Simulation summary

Crystal & System & Theory & Remark & Result \\
\hline
clean rutile GeO₂(110) & ordered monolayer of the amine C8H19N (R-NH2 → RNH2*, R = octyl) & rev-vdW-DF2 & this kind of calculation missed its lab check; sensitive to the slab's thickness; at one density or more, not every molecule is bonded to the surface & coverage Γ of lowest E per molecule (tested at 2.8, 3.74 and 4.2) 2.80 molecules/nm² \\
clean Pt(111) & ordered monolayer of the sulfonic acid C12H26O3S (R-SO3H → RSO3* + ½ H2, R = dodecyl) & BEEF-vdW on rev-vdW-DF2 geometries & this kind of calculation missed its lab check; at one density or more, includes a rearrangement of the surface & coverage Γ of lowest E per molecule (tested at 3.75, 4.28 and 5) 3.75 molecules/nm² \\
bare tetragonal SrTiO3(001), TiO2-ended & ordered monolayer of the alcohol C18H38O (R-OH → RO* + H*, R = octadecyl, H* on a surface anion) & BEEF-vdW on rev-vdW-DF2 geometries & this kind of calculation missed its lab check; at one density or more, protons moved, so the layer isn't quite the equation's product & optimal packing density in terms of energy per molecule, comparing 3.3 and 4.95 3.30 molecules/nm² \\